Calculated properties

- low-density amorphous InGaZnO$_4$ (5.24 g/cm³), O atom (bonded to 1 In, 1 Ga and 1 Zn; 3.58 Å from the defect) at interstitial H (charge -1; as a hydroxyl; nearest metals Ga at 2.4 Å, Zn at 2.5 Å, Zn at 2.5 Å, In at 2.6 Å and In at 3.1 Å): r²SCAN (remark: such values missed their lab check; a learned potential made the glass; metals trap two of the electrons, and in HSE06 such forms are almost never as stable as charge +1; includes a lasting rearrangement of the glass) nuclear quadrupole coupling constant C_Q of ¹⁷O 3.95 MHz, η$_Q$ 0.44